Calculated properties

* CsRbPdS2 (space group Imm2), (100) surface, 11.0 Å film: rVV10 ionization energy 2.71 eV
* HfTiTa₂Ge₂ (space group I4mm): r2SCAN+SOC average DOS within approximately ±0.2 eV of the Fermi level 0.444 states/eV per atom
* Au₄Si (space group C222₁): DFT-HSE06 average DOS within approximately ±0.4 eV of the Fermi level 0.111 states/eV per atom
* NbNi₂Al (space group P6₃/mmc), zinc-on-aluminum substitution, 1 in 8: DFT-r2SCAN substitution energy 0.91 eV